With r²SCAN+D4, we obtain for the P(Te) defect in AgCuAl2Te4 [I-4] (1-in-16 replacement) a substitution energy E_sub of 0.81 eV.

Calculations on Li substituting for Au (12-fold site) in MgAu5Bi [P4/mmm] (1 in 20) with PET-OMat-S (machine-learned potential) yield a substitution energy E_sub of -0.77 eV.

With BEEF-vdW, we obtain for Hf substituting for Ti (13-fold site) in ZrTi4Ir [C2/m] (1 in 24) (remark: doubtful: it includes the strain energy of another functional's geometry) a substitution energy E_sub of 0.33 eV.

Calculations on the C(N) defect (site 1 of 4) in Y3Sc5N8 [C2/m] (1-in-16 replacement) with BEEF-vdW (remark: doubtful: it includes the strain energy of another functional's geometry) yield a substitution energy E_sub of 3.66 eV.

With PET-OMat-S (machine-learned potential), we obtain for the Zr(Sc) defect (site 1 of 2) in MgSc2GeO6 [R3] (1-in-14 replacement) a substitution energy E_sub of -0.05 eV.

With r²SCAN, we obtain for the W(Ag) defect (site 2 of 2) in Ag3AsS4 [Pmn21] (1-in-12 replacement) a substitution energy E_sub of -0.53 eV.

Calculations on the Ti(V) defect in V6WSi [Pm-3] (1-in-24 replacement) with r²SCAN+SOC yield a substitution energy E_sub of 0.23 eV.

Calculations on Cd substituting for Cu in wurtzite-stannite Cu2ZnGeS4 [Pmn21] (1 in 8) with HSE (remark: doubtful: it includes the strain energy of another functional's geometry) yield a substitution energy E_sub of 1.32 eV.

With rVV10, we obtain for In substituting for Pb in PbSnS2 [P21/c] (1 in 8) a substitution energy E_sub of 0.64 eV.

With HSE, we obtain for the Zr(Hf) defect (14-fold site) in Hf4NiGe4 [C2/m] (1-in-12 replacement) (remark: doubtful: it includes the strain energy of another functional's geometry) a substitution energy E_sub of -0.33 eV.

With r²SCAN, we obtain for the P(C) defect (site 5 of 6) in HfTa2Nb3C6 [P3m1] (1-in-24 replacement) (remark: doubtful) a substitution energy E_sub of 1.35 eV.

With GGA-PBEsol, we obtain for As substituting for Bi in CsKPb2Bi2 [Cm] (1 in 12) (remark: doubtful: this method may have relaxed the cell to another structure than the given one) a substitution energy E_sub of 0.26 eV.

Calculations on Hg substituting for Al in delafossite CuAlO2 [R-3m] (1 in 7) with HSE (remark: doubtful: it includes the strain energy of another functional's geometry) yield a substitution energy E_sub of 9.77 eV.

With SevenNet-0 (machine-learned potential), we obtain for the S(Se) defect in Ba2Ag2SeTeF2 [P4mm] (1-in-4 replacement) a substitution energy E_sub of 0.12 eV.

Calculations on the Cd(Ga) defect in CaAg2Ga2 [I4/mmm] (1-in-18 replacement) with HSE yield a substitution energy E_sub of 0.44 eV.

With N12, we obtain for the B(Ge) defect in orthorhombic CuGeO3 (1-in-8 replacement) (remark: not the ground state; doubtful: it includes the strain energy of another functional's geometry) a substitution energy E_sub of -1.11 eV.

With GGA-PBEsol, we obtain for the Rh(Ir) defect in FeIr3 [Pm-3m] (1-in-24 replacement) (remark: doubtful) a substitution energy E_sub of -0.95 eV.

Calculations on the Hg(Ga) defect (site 2 of 3) in Ga3Al5As7Sb [Cm] (1-in-6 replacement) with HSE yield a substitution energy E_sub of 1.90 eV.

With HSE, we obtain for the As(P) defect (site 3 of 3) in Ga4Al3P7 [R3] (1-in-21 replacement) a substitution energy E_sub of 0.15 eV.

Calculations on the Hg(Zn) defect in CaZnIn5 [P4/mmm] (1-in-4 replacement) with HSE yield a substitution energy E_sub of 0.11 eV.

Calculations on the O(N) defect in H4MnAs3NS6 [R3] (1-in-4 replacement) with r²SCAN+rVV10 (remark: doubtful: it includes the strain energy of another functional's geometry) yield a substitution energy E_sub of 2.24 eV.

With GGA-PBEsol, we obtain for the Zr(Ta) defect in MgTa2O6 [P42/mnm] (1-in-8 replacement) a substitution energy E_sub of 1.05 eV.

With r²SCAN, we obtain for the Mo(Ru) defect in B2 VRu (1-in-16 replacement) a substitution energy E_sub of -0.52 eV.

Calculations on the Pt(Si) defect (10-fold site) in Ta5Si3 [Fmmm] (1-in-12 replacement) with LDA (remark: doubtful: it includes the strain energy of another functional's geometry) yield a substitution energy E_sub of 0.26 eV.

Calculations on the Re(In) defect in corundum-type In2O3 (1-in-16 replacement) with GGA-PBEsol yield a substitution energy E_sub of 2.32 eV.

Calculations on the Y(Ca) defect in Ca2PtAu [Fm-3m] (1-in-16 replacement) with GGA-PBEsol yield a substitution energy E_sub of -0.51 eV.

Calculations on the Sn(Sb) defect (site 3 of 6) in InGa2Sb3 [P3m1] (1-in-18 replacement) with LDA yield a substitution energy E_sub of 0.50 eV.

With r²SCAN+rVV10, we obtain for the O(P) defect (site 3 of 4) in In5Ga2P4As3 [Cm] (1-in-12 replacement) a substitution energy E_sub of -0.88 eV.

Calculations on the Ir(Si) defect in YSi2 [P6/mmm] (1-in-24 replacement) with HSE (remark: doubtful: it includes the strain energy of another functional's geometry) yield a substitution energy E_sub of -3.36 eV.

With GGA-PBEsol, we obtain for the Pb(Nb) defect in beta-Nb2C (1-in-18 replacement) a substitution energy E_sub of 4.40 eV.

With rVV10, we obtain for the Bi(Ge) defect (5-fold site) in Fe2Ge3 [P-4c2] (1-in-24 replacement) (remark: doubtful: it includes the strain energy of another functional's geometry) a substitution energy E_sub of 0.70 eV.

With LDA, we obtain for the I(S) defect (next to 1 Mo and 2 Nb) in NbMo2ReS8 [Pmm2] (1-in-16 replacement) (remark: doubtful: it includes the strain energy of another functional's geometry) a substitution energy E_sub of 0.72 eV.